Computed values

Crystal  Space group  Theory  Result  expt.
CaScVO4  Pnma  r2SCAN meta-GGA  ρ 4.25 g/cm3; E_hull (compound itself excluded from the hull) 19 meV atom⁻¹; cohesion energy 6.43 eV atom⁻¹  -
Rh₃FeCu₂O₇  P-1  r2SCAN+U  ρ 6.57 g/cm3; E_hull (compound itself excluded from the hull) 64 meV atom⁻¹  -
BaAl₂O₆Te  P-1  r2SCAN meta-GGA  ρ 4.68 g/cm3; E_hull (compound itself excluded from the hull) 59 meV atom⁻¹; cohesion energy 5.50 eV atom⁻¹  -
SnInCuGeAs₄  Pc  r2SCAN meta-GGA  ρ 5.60 g/cm3; E_hull (compound itself excluded from the hull) 11 meV atom⁻¹; N(EF) 0.00 per eV per atom  -
IrZrYO₆  Pca2₁  r2SCAN+rVV10  ρ 7.13 g/cm3; E_hull (compound itself excluded from the hull) 49 meV atom⁻¹; cohesion energy 6.56 eV atom⁻¹  -
Ti2Co3IrIn2  P4/nmm  r2SCAN meta-GGA  ρ 9.97 g/cm3; E_hull (compound itself excluded from the hull) 16 meV atom⁻¹; cohesion energy 4.80 eV atom⁻¹; N(EF) 0.22 per eV per atom  -
cobalt bromide  Ibam  r2SCAN+U  ρ 3.67 g/cm3  CoBr2 (hexagonal, P-3m1): density = 4.909 g/cm³ (298 K)
WAu₂SiTe₅  P-1  r2SCAN+rVV10  ρ 8.25 g/cm3; E_hull (compound itself excluded from the hull) 85 meV atom⁻¹; cohesion energy 3.74 eV atom⁻¹; N(EF) 0.29 per eV per atom  -
TbFe4Ge2  P42/mnm  r2SCAN meta-GGA  ρ 8.23 g/cm3; E_hull (compound itself excluded from the hull) 70 meV atom⁻¹; N(EF) 0.50 per eV per atom  -
Y₃S₅  P2₁/c  r2SCAN+rVV10  ρ 4.15 g/cm3; E_hull (compound itself excluded from the hull) 29 meV atom⁻¹; cohesion energy 5.80 eV atom⁻¹; N(EF) 0.02 per eV per atom  -
Pt4CuSb3  Cmcm  r2SCAN+rVV10  ρ 13.06 g/cm3; E_hull (compound itself excluded from the hull) 61 meV atom⁻¹; cohesion energy 4.93 eV atom⁻¹; N(EF) 0.42 per eV per atom  -
SnSe7  I4/mmm  r2SCAN+rVV10  ρ 6.11 g/cm3; E_hull (compound itself excluded from the hull) 245 meV atom⁻¹; cohesion energy 2.72 eV atom⁻¹; N(EF) 0.52 per eV per atom  -
Al₃Fe₂Si  Fd-3m  r2SCAN meta-GGA  ρ 4.76 g/cm3; E_hull (compound itself excluded from the hull) 9 meV atom⁻¹; cohesion energy 4.39 eV atom⁻¹; N(EF) 0.31 per eV per atom  -
MoY₃N₅  P2₁/m  r2SCAN meta-GGA  ρ 5.34 g/cm3; E_hull (compound itself excluded from the hull) 10 meV atom⁻¹; cohesion energy 6.14 eV atom⁻¹  -
BiTeS4  P1  r2SCAN+rVV10  ρ 4.74 g/cm3; E_hull (compound itself excluded from the hull) 44 meV atom⁻¹; cohesion energy 3.04 eV atom⁻¹  -
NbGa₂O₅  Pc  r2SCAN meta-GGA  ρ 5.50 g/cm3; E_hull (compound itself excluded from the hull) 27 meV atom⁻¹; cohesion energy 5.63 eV atom⁻¹  -